First-principles data

Formula  Space group  System  Theory  Remark  Result
Ta(CH3O)4(NH)* → Ta(CH3O)4N* + H* on the N-terminated ε-TaN(10-11) surface  -  -  harmonic transition-state theory on optB88-vdW//rev-vdW-DF2  the same calculation in rev-vdW-DF2 missed its lab check on barriers  log10(k1/s⁻¹), forward step, T = 200 °C 4.9; log10(k1/s⁻¹), forward step, T = 300 °C 6.4; log10(k1/s⁻¹), forward step, T = 400 °C 7.5; log10 of the site-normalized backward rate constant in s⁻¹ at unit coverages, 300 °C -2.8
amorphous In-Zn-O with In:Zn = 1:1  -  O atom (bonded to 3 In; 2.43 Å from the defect) at an O vacancy (charge +2; the missing O was bonded to 4 In; nearest metals In at 2.6 Å, In at 2.7 Å, In at 2.7 Å, In at 2.8 Å and Zn at 3.4 Å)  r2SCAN  not checked against measurements; a learned potential made the glass; includes a lasting rearrangement of the glass; without the cell's charged background, about 0.2 eV higher per unit of positive charge; with the core hole its sign may differ  O 1s BE shift (initial state only) vs. mean O BE of the defect-free film 0.27 eV; change in the atom's initial-state O 1s binding energy on introducing the defect 0.40 eV
the reaction OH* → H* + O* on Rh(100)  -  -  harmonic transition-state theory on r2SCAN+rVV10//rev-vdW-DF2  the same calculation in rev-vdW-DF2 missed its lab check on barriers  log10(k1/s⁻¹), forward step, T = 200 °C 4.7; log10(k1/s⁻¹), forward step, T = 300 °C 6.1; log10(k1/s⁻¹), forward step, T = 400 °C 7.2; log10 of the site-normalized backward rate constant in s⁻¹ at unit coverages, 300 °C 4.4
amorphous In-Zn-O with In:Zn = 1:2  -  In atom (bonded to 5 O; 3.13 Å from the defect) at interstitial H (charge -1; as a hydroxyl; nearest metals Zn at 2.4 Å, Zn at 2.5 Å, Zn at 2.5 Å, Zn at 2.5 Å and In at 3.1 Å)  r2SCAN  not checked against measurements; a learned potential made the glass; it may ionize in a larger cell; metals trap two of the electrons, and in HSE06 such forms are almost never as stable as charge +1; includes a lasting rearrangement of the glass; without the cell's charged background, about 0.2 eV higher per unit of positive charge; with the core hole its sign may differ  In 1s BE shift (initial state only) vs. mean In BE of the defect-free film 0.08 eV; change in the atom's initial-state In 1s binding energy on introducing the defect 0.06 eV
SiO2(101) (α-cristobalite, 4.9 Cl nm⁻²)  -  C atom (in CH3; bonded to 3 H, and to Si of the surface) of reacted GaMe3 (split into C2H6ClGa (with Cl from the slab, with no bond to the surface) and CH3 (on Si)), at a coverage of 0.61/nm²  HSE06 ΔSCF on r2SCAN+rVV10 geometries  not checked against measurements; other products may be lower  EB(C 1s) − EB(C 1s, C bonded to 3 H and Ga in gas-phase GaMe3) 0.07 eV
V_O in a-In-Ga-Zn-O (In:Ga:Zn = 3:1:2)  -  sample #6, 168 atoms  HISS + transition-state theory with r2SCAN prefactors  a learned potential made the glass; not checked against measurements; corrected for the glass's own relaxation; a lower path may be missing  log10 of the diffusion pre-exponential factor D0 in cm²/s, charge state +2, 100 to 400 °C -1.0
cation-codoped polar orthorhombic HfO2 containing Y (12.5% of cation sites) and Mo (6.25% of cation sites)  -  cell relaxed to zero stress, single Hf26Y4Mo2O64 SQS, all units switched together through Pbcm, oxygen penetrating the cation planes  r2SCAN+rVV10  -  transition-state volume per cation 32.94 Å3; calculated band gap (at the transition state) 1.44 eV
polar orthorhombic (Pca21) ZrO2 with La on 3.12% of the cation sites and V on 3.12% of the cation sites  -  stress-free, one quasi-random Zr30LaVO64 cell, uniform polarization reversal with oxygen crossing the cation planes, through Pbcm  PBEsol  the same calculation in r2SCAN+rVV10 missed its lab check; real films switch at far lower fields  intrinsic coercive field from the maximum slope of the switching path, forward 13.0 MV/cm; Ec,int from the path's maximum slope, backward direction 11.7 MV/cm
gaseous dimethyl disulfide (Me2S2)  -  C atom (bonded to 3 H and S; one of 2 alike), isolated, in vacuum  CCSD(T) with a fixed core hole on r2SCAN+rVV10 geometries  -  EB(C 1s) − EB(C 1s of C bonded to 4 H in gas-phase CH4) 0.26 eV
low-density a-InGaZnO4 (ρ = 5.24 g/cm³)  -  O atom (bonded to 2 In and 2 Ga; to 2 In and 1 Ga without the defect; 3.34 Å from the defect) at interstitial H (charge +1; as a hydroxyl; nearest metals Ga at 2.4 Å, Ga at 2.6 Å, In at 2.8 Å, In at 3.1 Å and Zn at 3.3 Å)  LAK on r2SCAN geometries  such values missed their lab check; a learned potential made the glass; includes a lasting rearrangement of the glass  ¹⁷O NMR quadrupolar coupling parameter C_Q 2.91 MHz
the reaction MoBr3* → MoBr2* + Br* on Mo/Si-terminated tetragonal MoSi2(110)  -  -  harmonic transition-state theory on r2SCAN+rVV10//rev-vdW-DF2  the same calculation in rev-vdW-DF2 missed its lab check on barriers; no saddle, and the path may rise further  log10(k1/s⁻¹), forward step, T = 200 °C 12.2; log10(k1/s⁻¹), forward step, T = 300 °C 12.5; log10(k1/s⁻¹), forward step, T = 400 °C 12.7; log10 of the site-normalized backward rate constant in s⁻¹ at unit coverages, 300 °C 13.1
an N vacancy with added H near the interface of Si3N4 on the polar faces of GaN  -  1.2 Å into the amorphous Si3N4 from interface 1, the Ga face, (0001), of GaN against Si3N4  HSE06  one site in one model  total spin magnetization in charge state +1 1 Bohr magnetons; closest-neighbor bond length of the H atom, to Si, charge state +1 1.517 angstrom; Q(H) from IAO analysis, charge state +1 -0.17 e; Hirshfeld spin on the main spin-bearing atom, Si, q = +1 0.32 Bohr magnetons
first transition state in the aqueous cleavage of the Si-O bond of Si(C2H5)(CH3)2-OSiH3 (a cluster model of a silylated oxide or low-k film) by F⁻  -  3 further explicit waters, etchant at 1 mol/L, associative path; at this point: Si-F forms  B3LYP-D4/C-PCM  -  Si(central)–O(leaving) bond length 1.771 angstrom; magnitude of the imaginary frequency ν‡ 114 cm-1; d(Si–F) of the forming bond 2.324 angstrom; angle θ between the incipient bond and the bond to the leaving group (LG) 173 degrees
monoclinic zirconium oxide  P21/c, #14  aluminum-for-zirconium substitution paired with a carbon-for-oxygen substitution (Al_Zr–C_O), charge +2, spin 1/2, on the O site with 3 Zr at a mean 2.09 Å, about C1 symmetry, nucleus: Zr with 7 O at 2.08 to 2.30 Å, 3.21 Å from the atom with the most spin  PBEsol on HSE06 geometries  -  quadrupolar coupling constant of ⁹¹Zr -31.1 MHz; ∫(ρ↑ − ρ↓) dV over the atom's Voronoi cell 0.016 electrons
sphalerite-type cadmium(II) telluride  -  fluorine-for-tellurium substitution (F_Te), orthorhombic C_2v center, charge q = -1  HSE06 at r2SCAN's lattice  -  mean F–Cd distance over 2 neighbors of the defect F atom in a 64-site cell with one k-point 2.214 angstrom
Mo(110) surface with a 1/2 ML (2×1) oxygen overlayer in threefold sites  -  surface Mo atom (bonded to 2 O and 10 Mo, and to Cl of the adsorbate; 1.1 Å below the adsorbate-free surface's top heavy atom; one of 2 alike) beside reacted WCl5 (split into Cl4W (on Mo and O) and Cl (on Mo)), at a coverage of 0.89/nm²  r2SCAN+rVV10  other products may be lower  shortest Mo-O bond distance 2.03 angstrom; d_max(Mo–O) 2.08 angstrom; shortest Mo–Mo bond length 2.59 angstrom; maximum bond distance r_max(Mo–Mo) 3.19 angstrom; r(Mo_surf–Cl_ads) 2.74 angstrom
P-doped Ru(10-11) (one substitutional P in the topmost layer)  -  -  BEEF-vdW on rescaled rev-vdW-DF2 geometries  the same calculation in rev-vdW-DF2 missed its lab check on pure metals  substitution energy of P for Ru (P referenced to gas-phase PH3 minus 3/2 H2, Ru to solid Ru) -1.90 eV; segregation energy ΔE_seg referenced to a like site 4.4 Å beneath the surface (negative values favour this site) -2.21 eV
single N atom adsorbed on clean WC(0001) with W as the outermost layer  -  -  transition-state theory on rev-vdW-DF2 with r2SCAN+rVV10's prefactor  the same calculation in r2SCAN+rVV10 missed its lab check on barriers  single-path hopping rate in the most favorable direction at 25 °C 2.3e-05 s⁻¹; single-path hopping rate in the most favorable direction at 100 °C 0.083 s⁻¹; single-path hopping rate in the most favorable direction at 250 °C 940 s⁻¹; single-path hopping rate in the most favorable direction at 400 °C 170000 s⁻¹
one Re atom on suspended single-layer 1T-PtS2 with a closest-spaced pair of V_S, one per face  -  -  RPBE on r2SCAN+rVV10 geometries  not checked against measurements; may not be converged; the empty opening is metastable; a lower state that displaces an atom of the sheet isn't counted  Eb for penetration through the sheet, from the most stable site 1.39 eV
wz-ZnO with a cation-site Be concentration of 8.33%  -  0% biaxially strained (0001) film, disorder represented by a single Zn44Be4O48 SQS, concerted polarization flip through the flat-layered hexagonal structure  LDA  the same calculation in r2SCAN+rVV10 missed its lab check; real films switch at far lower fields  intrinsic coercive field from the maximum slope of the switching path, forward 33.0 MV/cm; Ec,int from the path's maximum slope, backward direction 33.2 MV/cm
α-In2Se3-structured AlGaS2Se monolayer ordered S-Al-Se-Ga-S from its bottom face  -  energy zero: polar form, fourfold metal down, structure: AbCaB, sixfold metals, middle anion centred, lattice relaxed for this structure  r2SCAN  not checked against measurements  energy relative to the polar form 42.25 meV per 5-atom cell
rock salt Al0.75Sc0.25N with Zn on 4.17% of the cation sites and Zr on 4.17% of the cation sites  -  stress-free, one quasi-random Al32Sc12Zr2Zn2N48 cell  r2SCAN  the same calculation in r2SCAN+rVV10 missed its lab check  energy above the wurtzite phase 199.4 meV per formula unit
C-substituted O site in an a-ZrO2 stack with TiN(001) electrodes on both sides and 5.2 more O per square nanometre  -  1.0 Å from the outermost atomic plane of the electrode at interface 1, coordinated by 1 Ti and 2 Zr, 8.6×10¹³ cm⁻²  PBEsol  one site in one model; the defect moves or rebonds away from this site; includes another atom's leaving its site; includes a wider rearrangement of the stack; another form of the defect shifts it differently; only its sign was checked against measurements  electron Schottky barrier shift (positive if the effective work function rises) -0.15 eV
bare anatase TiO2(101)  -  N atom (bonded to N and C) of intact adsorbed benzotriazole, coverage 0.86 per nm²  HSE06 ΔSCF on r2SCAN+rVV10 geometries  not checked against measurements  core-level N 1s binding-energy shift (relative to N bonded to N and C in gaseous benzotriazole) -0.15 eV
an As vacancy near the interface of Al2O3 on As-terminated GaAs(001)  -  0.7 Å into the GaAs from interface 1, the upper As-terminated (001) face of GaAs against Al2O3, at a site bonded to 2 Al + 2 Ga  HSE06  one site in one model; the carrier is trapped on other atoms nearby  total spin magnetization in charge state -2 1 Bohr magnetons; shortest distance between Al atoms on opposite sides of the vacancy, charge state -2 2.49 angstrom; Hirshfeld spin on the main spin-bearing atom, As, q = -2 0.62 Bohr magnetons
neutral complex [Ta(C6H10NO4)(OH)2(H2O)] in water  -  distorted pentagonal bipyramidal, singlet, ligand bound by 2 alcohol O, 1 amine N and 1 carboxyl O; ligand, in any protonation state: bicinate  B3LYP-D4/C-PCM with no outer waters  -  Ta–ligand alcohol O bond length 1.961 angstrom; d(Ta–O_carboxyl) 2.172 angstrom; d(Ta–N_amine) 2.414 angstrom; shortest Ta–OH bond length 1.965 angstrom; longest Ta–O(hydroxide) bond length 1.982 angstrom; Ta–O(water) bond distance 2.290 angstrom
zeta-niobia  -  cadmium-for-niobium substitution (Cd_Nb), best-case growth conditions for incorporation, μ_Cd = -2.15 eV and μ_Nb = -7.36 eV with the elemental standard states as zero  r2SCAN with HSE06 band edges  not checked against measurements  ΔEf(q = -3) with the Fermi energy at the VBM 9.64 eV; defect formation energy with EF halfway between the VBM and CBM 3.55 eV
Cu-decorated Σ5 (210)[001] symmetric tilt grain boundary in bcc W  -  solute in place of W, solute density per area 1.11 nm⁻²  LAK + Landauer transport  the same calculation in r2SCAN missed its lab check on pure metals' clean boundaries; may not be converged  RA_doped − RA_clean 0.070 fΩ m²; RA product 1.66 fΩ m²; mean reflection coefficient for electrons 55.3 %; Landauer conductance per unit area 0.3338 ×10¹⁵ S/m²
wurtzite ZnO  P63mc  interstitial Mg, charge +2  HSE06  rough, as an atom is too loosely held to be harmonic  radial force constant of the shortest Mg–O pair 7.7 eV/Å²; k_stretch(Mg–O) for the 2nd–3rd closest O atoms to Mg 1.7 eV/Å²; Mg–O stretching force constant for the 4th to 5th nearest O atoms 0.1 eV/Å²; radial force constant kr between Mg and each of its 2 nearest Zn neighbours 4.7 eV/Å²; k_stretch(Mg–Zn) for the 3rd nearest Zn 4.6 eV/Å²
bare Ag(111)  -  ordered monolayer of the carboxylic acid C13H10O2 (R-COOH → RCOO* + ½ H2, R = biphenyl-4-yl), 3.97 molecules per nm², 2 per cell  optB88-vdW on rev-vdW-DF2 geometries  this kind of calculation missed its lab check; such changes were mostly too negative; noisy by about 0.05 eV  Φ_coated − Φ_uncoated -0.72 eV
gaseous HfCl3(OSiMe3)  -  name: trichloro(trimethylsiloxo)hafnium  binary-encounter-Bethe (BEB) theory on G0W0 levels//ωB97X-D3(BJ)  not checked against measurements  total electron-impact ionization cross section at the peak 28.0 Å²; energy of the electron-impact ionisation cross-section maximum 72 eV
the reaction TiF4* → TiF3* + F* on Al-terminated Al3Ti(110) precovered with 5.7 C2H5 per nm²  -  1.4 nm² cell  harmonic transition-state theory on r2SCAN+rVV10//rev-vdW-DF2  the same calculation in rev-vdW-DF2 missed its lab check on clean surfaces' barriers; the surface itself rearranges; the layer rearranges into a higher form than its reference, and a lower one may exist; an adsorbed state may be short-lived; the barrier may be too high, as the path starts above the reactants' lowest state; the saddle has no imaginary mode on a rigid slab; may be too fast, as any rise to the separated fragments isn't counted  log10(k1/s⁻¹), forward step, T = 200 °C 5.9; log10(k1/s⁻¹), forward step, T = 300 °C 7.1; log10(k1/s⁻¹), forward step, T = 400 °C 7.9